| Formula | Method | Interface energy per unit area [J m⁻²] |
|---|---|---|
| Re3B on Si(110) | DFT-r2SCAN | 1.15 |
| NbSi₂–InAlAs₂(001) interface | DFT-r2SCAN | 1.44 |
| NiGa–GaAs(001) interface | DFT-r2SCAN | 0.98 |
| Sr₅Ge₃–SiGe(110) interface | DFT-r2SCAN | 0.46 |
| NbPtSi–β-Ga₂O₃(100) interface | DFT-r2SCAN | 0.43 |
| ScNi2Ga on CdTe(110) | DFT-r2SCAN | 0.16 |
| ScZn–GaAs(110) interface | DFT-r2SCAN | -0.70 |
| YIr₂–Si(111) interface | DFT-r2SCAN | -0.37 |
| MgGa₂–ZnO(0001̄) interface | DFT-r2SCAN | -2.53 |
| Gd₃Si₅–Si(001) interface, with Be segregation | DFT-r2SCAN | 1.06 |
| TaC–AlN(0001̄) interface | DFT-r2SCAN | 1.60 |
| NbPd₃–ZnO(0001) interface | DFT-r2SCAN | 1.30 |